## ScInSiGeO7 in P1, #1
PBEsol results
volume: 12.2 Å³/atom

## HfSnO4 in Cmmm, #65, +3% (001) biaxial strain, out-of-plane dimension fixed
HSE06 results
calculated smallest direct gap: 3.401 eV

## YFe2 in P63/mmc, no spin
PBE results
volume: 15.2 Å³/atom

## La2RuAlO6 in P4/mmm, #123, external pressure of 8 GPa
LDA results
change in volume: -3.221 %

## YGa6 in Pm-3m, #221
SevenNet-l3i5 (machine-learned potential) results
energy of formation: 0.45 eV/atom

## Co4B3 in C2/c, #15, uniaxially strained by -0.5% along [001]
PBE results
longest distance from Co to its first shell of neighbours: 2.240 Å
mean transverse strain: 0.157 %

## Li2InGaO4 in C2/m, #12
vdW-DF results
remark: doubtful: it includes the strain energy of another functional's geometry
energy of formation: -1.88 eV/atom

## GeSi3O8 in Pmmm, +1.5% shear strain between [001] and [100]
PBE results
calculated band gap: 3.97 eV